Simulation summary

Task: estimate the r2SCAN shifted to the HSE06 gap result for Eu(BH4)2 [No. 60].
Answer: direct-transition absorption onset at α = 1 × 10⁴ cm⁻¹ 3.74 eV, calculated excess of the optical onset over the energy gap 0.13 eV, direct-transition absorption onset at α = 10 × 10⁴ cm⁻¹ 3.88 eV, optical absorption coefficient for vertical transitions at a wavelength of 589 nm 0.00 per μm and ideal PCE at 0.5 μm absorber thickness (direct transitions only) 0.4 %

Q: What does r2SCAN+rVV10 give for Sr2CaAsCl3 [No. 123]?
A: The average net Bader charge per Sr atom is 1.52 e, the average net Bader charge per Ca atom is 1.53 e, the average net Bader charge per As atom is -2.01 e and the average net Bader charge per Cl atom is -0.85 e.

Q: What does r²SCAN give for GaTiV3Se8 [No. 160]?
A: The m(Ti) is 0.43 μ_B and the m(V) is 1.73 μ_B.

Q: What does r2SCAN+rVV10 give for C8H3ClN3OS4 [No. 33]?
A: The 2p-projected local density of states at the Fermi level per eV per carbon atom is 0.090, the 1s-projected local density of states at the Fermi level per eV per hydrogen atom is 0.00, the 2p-projected local density of states at the Fermi level per eV per oxygen atom is 0.23, the 2p-projected local density of states at the Fermi level per eV per nitrogen atom is 0.25, the 3p-projected local density of states at the Fermi level per eV per sulfur atom is 0.26 and the 3p-projected local density of states at the Fermi level per eV per chlorine atom is 0.013.

Task: estimate the r2SCAN+rVV10 result for C17H13NO [No. 2].
Answer: energy above hull (E_hull) 187 meV/atom, atomization energy per atom 5.32 eV/atom and density 1.40 g cm⁻³

Task: estimate the r²SCAN result for Ti2InN [No. 166].
Answer: G 81.5 GPa, elastic modulus 206 GPa, Poisson's ratio 0.26, density 6.50 g cm⁻³, bulk modulus 142 GPa and elastic anisotropy (universal index) 0.46
In the lab, Ti2InN (P63/mmc) shows a density of 6.54 g/cm³ (theoretical density from lattice parameters).

Q: What does r²SCAN give for ScFe4Al8 [No. 139]?
A: The log-log slope of magnetic moment versus volume is 1.60 and the bulk modulus is 121 GPa.

Q: What does r²SCAN give for La5Ag2Zn [No. 140]?
A: The μ0M is 0.028 T and the spin polarization P at the Fermi energy is 8 %.

Q: What does r²SCAN give for Sc4Rh3Al [P4/mmm] (remark: metallic, and in good metals electrons carry most of the heat)?
A: The B/G ratio is 2.70, the longitudinal wave speed cL is 5.53 km s⁻¹, the transverse speed of sound is 2.75 km s⁻¹, the Debye velocity is 3.09 km s⁻¹, the ΘD is 356 K and the κL,min is 0.92 W/mK.

Q: What does r²SCAN give for MnRhAu2 [P4/mmm]?
A: The E_f is -0.22 eV/atom.

Q: What does r²SCAN give for Ni2Cu2AuZn2 [C2/m]?
A: The 3d-projected local density of states at the Fermi level per eV per nickel atom is 0.78, the 3d-projected local density of states at the Fermi level per eV per copper atom is 0.10, the 5d-projected local density of states at the Fermi level per eV per gold atom is 0.14 and the 3d-projected local density of states at the Fermi level per eV per zinc atom is 0.011.

Task: estimate the r2SCAN+rVV10 shifted to the HSE06 gap result for Ca3BiP [R-3c].
Answer: long-wavelength index of refraction 3.11, high-frequency relative permittivity 9.69, refractive index at 589 nm 4.00, long-wavelength birefringence 0.022, optical anisotropy Δn (589 nm) 0.247 and direct-transition absorption onset at α = 1 × 10⁴ cm⁻¹ 1.25 eV